First-principles data

[DFT-r2SCAN] Zr5N6 (zirconium nitride) (C2/m, No. 12), (10-1) surface plane: work function = 2.59 eV
[DFT-r2SCAN] Ca2TmCu6Ge6 (Fmmm), (101) surface: work function = 4.32 eV
[DFT-r2SCAN] Ba3Cu2O6 (I4/mmm), (001) surface: work function = 3.39 eV
[DFT-r2SCAN] LaPtSi (lanthanum platinum silicide) (P2_13, No. 198), (502) surface plane: work function = 3.47 eV
[r2SCAN+rVV10] HfTaSe4 (hafnium tantalum selenide) (C2/m, No. 12), (100) surface plane: work function = 4.99 eV
[DFT-r2SCAN] YCu2Ge2 (yttrium copper germanide) (I4/mmm, No. 139), (103) surface plane: work function = 4.13 eV
[DFT-PBEsol] (010)-oriented intermetallic NbRe surface (Cmmm, No. 65): work function = 4.68 eV
[r2SCAN+rVV10] LaGaTe2 (lanthanum gallium telluride) (Cmcm, No. 63), (101) surface plane: work function = 3.29 eV
[DFT-r2SCAN] TaCo2B2 (tantalum cobalt boride) (I4/mmm, No. 139), (103) surface plane, spin-paired calculation: work function = 4.69 eV
[DFT-r2SCAN] Ti3Bi2 (R-3m), (02-21) surface: work function = 4.19 eV
[DFT-r2SCAN] SrCaInN (strontium calcium indium nitride) (Cmcm, No. 63), (021) surface plane: work function = 3.21 eV
[DFT-r2SCAN] (112)-oriented intermetallic Re3Fe surface (I4/mmm, No. 139): work function = 5.23 eV